DFT results

* MgY2F8 (C2/m, monoclinic): SCAN+rVV10 enthalpy of formation -4.34 eV atom⁻¹
* SrPb5Te6 (C2/m): optPBE-vdW enthalpy of formation -0.66 eV atom⁻¹
* BaAuSn (Imm2, orthorhombic): GGA-PBEsol enthalpy of formation -0.76 eV atom⁻¹
* Ta2TiW5 (Pmm2, orthorhombic): GGA-PBEsol enthalpy of formation 0.07 eV atom⁻¹
* Y2ZrScP2 (Immm): r2SCAN meta-GGA enthalpy of formation -1.18 eV atom⁻¹
* SrCaAuAg (Amm2, orthorhombic): DFT-LDA enthalpy of formation -0.56 eV atom⁻¹
* BaPdZnIn (R3m, rhombohedral): AM05 enthalpy of formation -0.43 eV atom⁻¹
* CaSb2O6 (C2/m): WC (remark: doubtful: it includes the strain energy of another functional's geometry) enthalpy of formation -1.83 eV atom⁻¹